Crystal	System	Theory	Remark	Energy change on moving the solute from a substitutional site in bulk Ru to the segregation site [eV]
hcp Ru Σ7 (21-30)[0001] symmetrical tilt grain boundary with Ni impurity	substitutional at the most open Ru site, one solute per 0.61 nm²	r2SCAN meta-GGA	this method missed its lab check	-0.10